First-principles data

With BLYP, we obtain for intermetallic BaPd2Sn (C2/m) a volume per atom of 28 A^3/atom.
With DFT-PBEsol, we obtain for PtAg2 (I4/mmm) a volume per atom of 16 A^3/atom.
With DFT-r2SCAN, we obtain for La2Au3Sb (Pmm2) a volume per atom of 26 A^3/atom.
Calculations on O2Sb2Se (I4/mmm) with DFT-PBEsol yield a volume per atom of 17 A^3/atom.
Calculations on the zinc scandium zirconium nitride ZnSc2ZrN4 (I-4) with DFT-HSE06 yield a volume per atom of 14 A^3/atom.
Calculations on the lithium gold carbide LiAuC2 (P-6m2) with DFT-HSE06 yield a volume per atom of 17 A^3/atom.
With DFT-PBEsol, we obtain for intermetallic NiCoGa2 (P4/mmm) a volume per atom of 12 A^3/atom.
With PBEsol+SOC, we obtain for FrLuSe2 (R-3m) a volume per atom of 31 A^3/atom.